Calculated properties

compound	system	theory	⁶⁹Ga quadrupolar coupling constant CQ [MHz]	site spin magnetisation (Voronoi-cell integration) [electrons]
wurtzite GaN	complex formed by substitutional lithium on the gallium site and substitutional zinc on the gallium site, charge -1, spin 1, about Cs symmetry, nucleus: Ga with 4 N at 1.92 to 1.96 Å, 4.78 Å from the atom with the most spin, mean of 2 alike	DD-PBE0 on HSE06 geometries	9.80	-0.004